DFT results

With HSE06 hybrid DFT, we obtain for calcium incorporated on the silicon sublattice (Ca_Si) in 4H-SiC [P6₃mc] (Wyckoff 2a site, 4-fold coordinated by C, mean neighbour distance 1.88 Å) a nearest-neighbour Ca–C distance, charge state -2 of 2.23 Å and a Ca dopant offset from the lattice site at q = -2 of 0.08 Å.